crystal & case & method & d$_{min}$(Ti–Br) [Å] & longest Ti–Br bond length [Å] & Ti–N(surf) bond length [Å] & vertical offset Δz from the highest non-H atom of the pre-adsorption surface [Å] \\
\hline
β-Si$_3$N$_4$(0001) surface with 6.0 NH$_2$ and 6.0 NH groups per nm² & Ti atom (bonded to 4 Br, and to N of the surface) of intact adsorbed TiBr4, coverage 0.67 per nm² & r2SCAN+rVV10 & 2.39 & 2.48 & 2.10 & 2.1 \\